Calculated properties

With r2SCAN on HSE06 geometries, we obtain for a C-for-Si substitution complexed with Na in an interstitial position (C_{Si}–Na_{i}) in α-quartz SiO2 (charge 0, spin 1/2, about C1 symmetry, nucleus: O with 1 C at 1.37 Å, 1 Si at 1.65 Å and 1 Na at 2.77 Å, 1.37 Å from the atom with the most spin) a ¹⁷O NQCC of -9.00 MHz and a local spin population from Voronoi analysis of 0.082 electrons.

Calculations on a shorted capacitor of wurtzite GaN (0001) between IrO2-ended SrIrO3(001) electrodes (8 cation planes thick, cubic perovskite SrIrO3 strained to fit the film, single domain, at the interface that the polarization points away from) with r2SCAN+rVV10 (remark: not checked against measurements; an electrode reconstructed; an interface reacted) yield an areal number density of film N to electrode Ir contacts of 7.6 per nm², a length of the shortest contact between nitrogen in the film and iridium in the electrode of 1.98 Å, a mean interfacial bond length between film N and electrode Ir of 2.07 Å, an areal number density of film Ga to electrode Ir contacts of 7.6 per nm², a length of the shortest contact between gallium in the film and iridium in the electrode of 2.91 Å and a mean interfacial bond length between film Ga and electrode Ir of 3.04 Å.